DFT results

[HSE06-D3(BJ)//r2SCAN+rVV10] amorphous HfO2 with 6.7×10¹⁴ OH/cm², reaction [C6H6N]* + InMe3 → Me* + [C6H6N]InMe2 (InMe3 = trimethylindium) at a full inhibitor layer of aniline (bound by aniline + OH* → C6H6N* + H2O; 4.2 per nm²), less one molecule per cell,, 1.19 nm² cell (remark: not checked against measurements; from a constrained structure, not a true saddle; one patch of a glass that a learned potential made; the products lie above the transition state): transition-state energy (relative to the separated reactants) = 0.32 eV
[rev-vdW-DF2//r2SCAN+rVV10] bare Cu(111) surface, reaction Ru(EtCp)2 → Ru(EtCp)* + EtCp* (Ru(EtCp)2 = bis(ethylcyclopentadienyl)ruthenium) at a full inhibitor layer of 1-hexene (bound by BuCHCH2 → C6H11* + ½ H2; 2.7 per nm²), less one molecule per cell,, 1.48 nm² cell (remark: not checked against measurements; from a constrained structure, not a true saddle; the inhibitors move aside, over an unknown barrier): transition-state energy (relative to the separated reactants) = 1.06 eV, activation barrier (from the adsorbed state) = 2.10 eV
[r2SCAN+rVV10] bare TiN(100), reaction RuO4 → RuO3* + O* at a full inhibitor layer of butyltrihydroxysilane (bound by Si(nBu)(OH)3 → SiC4H11O3* + ½ H2; 5.6 per nm²), 1.78 nm² cell (remark: not checked against measurements; from a constrained structure, not a true saddle): transition-state energy (relative to the separated reactants) = 2.35 eV, activation barrier (from the adsorbed state) = 2.98 eV, shift of the transition-state energy by the inhibitor (inhibited less uninhibited surface, each at its best site) = 9.33 eV
[rev-vdW-DF2//r2SCAN+rVV10] bare W(110) surface, reaction ZrCp(NMe2)3 → C11H22N3Zr* + H* (by C-H scission; ZrCp(NMe2)3 = (cyclopentadienyl)tris(dimethylamido)zirconium) at a full inhibitor layer of butanethiol (bound by BuSH → C4H9S* + ½ H2; 6.1 per nm²), 1.48 nm² cell (remark: not checked against measurements; from a constrained structure, not a true saddle): transition-state energy (relative to the separated reactants) = 6.89 eV, activation barrier (from the adsorbed state) = 7.34 eV, shift of the transition-state energy by the inhibitor (inhibited less uninhibited surface, each at its best site) = 9.85 eV
[optB88-vdW//r2SCAN+rVV10] bare Ru(0001) surface, reaction Ru(tmm)(CO)3 → Ru(tmm)(CO)3* (between the inhibitors; Ru(tmm)(CO)3 = tricarbonyl(trimethylenemethane)ruthenium) at a full inhibitor layer of (tert-butyl)(dimethylamino)dimethylsilane (bound by SiMe2(tBu)(NMe2) → SiC8H20N* + ½ H2; 1.9 per nm²), 1.57 nm² cell (remark: not checked against measurements; the inhibitors move aside, over an unknown barrier; the top may be a constrained point on the way into the layer): transition-state energy (relative to the separated reactants) = 0.56 eV, activation barrier (from the adsorbed state) = 1.34 eV
[optB88-vdW//r2SCAN+rVV10] amorphous SiO2 with 4.1×10¹⁴ OH/cm², reaction O-[C3H9Si]* + TiBr4 → O-TiBr3* + [C3H9Si]Br at a full inhibitor layer of (dimethylamino)trimethylsilane (bound by SiMe3(NMe2) + H* → SiC3H9* + C2H7N; 2.8 per nm²), less one molecule per cell,, 1.45 nm² cell (remark: not checked against measurements; one patch of a glass that a learned potential made; the slab has a lower form): transition-state energy (relative to the separated reactants) = 1.42 eV, activation barrier (from the adsorbed state) = 2.11 eV, reaction energy (from the separated reactants to the adsorbed products) = 0.06 eV, reaction energy (from the separated reactants to the separated products) = 0.28 eV
[r2SCAN+rVV10] La2O3(0001) (hexagonal, hydroxylated, 10.0 OH/nm²), reaction MoF6 → MoF5* + F*, 1.20 nm² cell (remark: this method missed its lab check on barriers; other bonds change too; the slab has a lower form; the surface has many forms, and lower ones may exist): transition-state energy (relative to the separated reactants) = -2.76 eV